First-principles data

Calculations on ordered Rb₀.₅Na₀.₅AlCl₄ (No. 148) with r²SCAN with spin–orbit coupling yield an energy separation of the spin-split valence bands of 0.00 meV, a valence-band spin-splitting coefficient α of 0.00 eV Å, a spin splitting Δ_CB of 0.00 meV and a spin-splitting coefficient α for conduction electrons of 0.00 eV Å.
Calculations on RbKGa₃ (No. 139) with r²SCAN with spin–orbit coupling yield an energy separation of the spin-split valence bands of 0.00 meV, a valence-band spin-splitting coefficient α of 0.00 eV Å, a spin splitting Δ_CB of 0.00 meV and a spin-splitting coefficient α for conduction electrons of 0.00 eV Å.
Calculations on CdInF5 (C2/c) with r²SCAN with spin–orbit coupling yield an energy separation of the spin-split valence bands of 0.00 meV, a valence-band spin-splitting coefficient α of 0.00 eV Å, a spin splitting Δ_CB of 0.00 meV and a spin-splitting coefficient α for conduction electrons of 0.00 eV Å.
With r²SCAN with spin–orbit coupling, we obtain for C₂H₇N₄SBr (No. 2) an energy separation of the spin-split valence bands of 0.00 meV, a valence-band spin-splitting coefficient α of 0.00 eV Å, a spin splitting Δ_CB of 0.00 meV and a spin-splitting coefficient α for conduction electrons of 0.00 eV Å.
With r²SCAN with spin–orbit coupling, we obtain for NH₄Zn₄(NH₃)(PO₄)₃ (No. 2) an energy separation of the spin-split valence bands of 0.00 meV, a valence-band spin-splitting coefficient α of 0.00 eV Å, a spin splitting Δ_CB of 0.00 meV and a spin-splitting coefficient α for conduction electrons of 0.00 eV Å.
Calculations on MgAl₂Te₂Se₂ (No. 1) with r²SCAN with spin–orbit coupling yield an energy separation of the spin-split valence bands of 36 meV and a spin splitting Δ_CB of 3 meV.
Calculations on TlAgCeCl6 (P-31c) with r²SCAN with spin–orbit coupling yield an energy separation of the spin-split valence bands of 0.00 meV, a valence-band spin-splitting coefficient α of 0.00 eV Å, a spin splitting Δ_CB of 0.00 meV and a spin-splitting coefficient α for conduction electrons of 0.00 eV Å.
With r²SCAN with spin–orbit coupling, we obtain for CsHfS₃ (No. 15) an energy separation of the spin-split valence bands of 0.00 meV, a valence-band spin-splitting coefficient α of 0.00 eV Å, a spin splitting Δ_CB of 0.00 meV and a spin-splitting coefficient α for conduction electrons of 0.00 eV Å.
With r²SCAN with spin–orbit coupling, we obtain for K5NpO6 (C2/m) an energy separation of the spin-split valence bands of 0.00 meV, a valence-band spin-splitting coefficient α of 0.00 eV Å, a spin splitting Δ_CB of 0.00 meV and a spin-splitting coefficient α for conduction electrons of 0.00 eV Å.
With r²SCAN with spin–orbit coupling, we obtain for C₁₄H₁₇FO₄ (No. 2) an energy separation of the spin-split valence bands of 0.00 meV, a valence-band spin-splitting coefficient α of 0.00 eV Å, a spin splitting Δ_CB of 0.00 meV and a spin-splitting coefficient α for conduction electrons of 0.00 eV Å.
Calculations on Ta₃SBr₆Cl (No. 156) with r²SCAN with spin–orbit coupling yield an energy separation of the spin-split valence bands of 11 meV, a valence-band spin-splitting coefficient α of 0.08 eV Å, a spin splitting Δ_CB of 20 meV and a spin-splitting coefficient α for conduction electrons of 0.13 eV Å.
With r²SCAN with spin–orbit coupling, we obtain for Cs3(B12H12)Br (R-3m) an energy separation of the spin-split valence bands of 0.00 meV, a valence-band spin-splitting coefficient α of 0.00 eV Å, a spin splitting Δ_CB of 0.00 meV and a spin-splitting coefficient α for conduction electrons of 0.00 eV Å.
With r²SCAN with spin–orbit coupling, we obtain for RbNaSO₄ (No. 159) an energy separation of the spin-split valence bands of 0.00 meV and a spin splitting Δ_CB of 0.00 meV.
With r²SCAN with spin–orbit coupling, we obtain for ScIn₃F₆ (No. 87) an energy separation of the spin-split valence bands of 0.00 meV, a valence-band spin-splitting coefficient α of 0.00 eV Å, a spin splitting Δ_CB of 0.00 meV and a spin-splitting coefficient α for conduction electrons of 0.00 eV Å.
Calculations on KTl₂YBr₆ (No. 146) with r²SCAN with spin–orbit coupling yield an energy separation of the spin-split valence bands of 8 meV, a valence-band spin-splitting coefficient α of 0.10 eV Å, a spin splitting Δ_CB of 210 meV and a spin-splitting coefficient α for conduction electrons of 0.86 eV Å.
Calculations on AgPb4O4Cl (P4/n) with r²SCAN with spin–orbit coupling yield an energy separation of the spin-split valence bands of 0.00 meV, a valence-band spin-splitting coefficient α of 0.00 eV Å, a spin splitting Δ_CB of 0.00 meV and a spin-splitting coefficient α for conduction electrons of 0.00 eV Å.
Calculations on Na₃MgHP₂O₈ (No. 2) with r²SCAN with spin–orbit coupling yield an energy separation of the spin-split valence bands of 0.00 meV, a valence-band spin-splitting coefficient α of 0.00 eV Å, a spin splitting Δ_CB of 0.00 meV and a spin-splitting coefficient α for conduction electrons of 0.00 eV Å.
Calculations on C7H4N3OTl (P-1) with r²SCAN with spin–orbit coupling yield an energy separation of the spin-split valence bands of 0.00 meV, a valence-band spin-splitting coefficient α of 0.00 eV Å, a spin splitting Δ_CB of 0.00 meV and a spin-splitting coefficient α for conduction electrons of 0.00 eV Å.
Calculations on C₁₃H₁₃FO₄S (No. 2) with r²SCAN with spin–orbit coupling yield an energy separation of the spin-split valence bands of 0.00 meV, a valence-band spin-splitting coefficient α of 0.00 eV Å, a spin splitting Δ_CB of 0.00 meV and a spin-splitting coefficient α for conduction electrons of 0.00 eV Å.
Calculations on Li₃RhH₄ (No. 63) with r²SCAN with spin–orbit coupling yield an energy separation of the spin-split valence bands of 0.00 meV, a valence-band spin-splitting coefficient α of 0.00 eV Å, a spin splitting Δ_CB of 0.00 meV and a spin-splitting coefficient α for conduction electrons of 0.00 eV Å.
Calculations on Se (No. 15) with r²SCAN with spin–orbit coupling yield an energy separation of the spin-split valence bands of 0.00 meV, a valence-band spin-splitting coefficient α of 0.00 eV Å, a spin splitting Δ_CB of 0.00 meV and a spin-splitting coefficient α for conduction electrons of 0.00 eV Å.
Calculations on C₉H₆N₂O₅ (No. 2) with r²SCAN with spin–orbit coupling yield an energy separation of the spin-split valence bands of 0.00 meV, a valence-band spin-splitting coefficient α of 0.00 eV Å, a spin splitting Δ_CB of 0.00 meV and a spin-splitting coefficient α for conduction electrons of 0.00 eV Å.
With r²SCAN with spin–orbit coupling, we obtain for Cu₃SnP₇ (No. 11) an energy separation of the spin-split valence bands of 0.00 meV, a valence-band spin-splitting coefficient α of 0.00 eV Å, a spin splitting Δ_CB of 0.00 meV and a spin-splitting coefficient α for conduction electrons of 0.00 eV Å.
With r²SCAN with spin–orbit coupling, we obtain for C₁₄H₁₂N₂O₄SZn (No. 2) an energy separation of the spin-split valence bands of 0.00 meV, a valence-band spin-splitting coefficient α of 0.00 eV Å, a spin splitting Δ_CB of 0.00 meV and a spin-splitting coefficient α for conduction electrons of 0.00 eV Å.